Calculated properties

Task: estimate the GGA-PBEsol result for PtCrO2 (#12).
Answer: N(E) within ~0.4 eV of EF 0.188 states/eV per atom and largest local spin magnetic moment μ_spin 2.564 Bohr magnetons

Q: What does LDA give for Ga2PBr (P3m1)?
A: The N(E) within ~0.4 eV of EF is 0.161 states/eV per atom.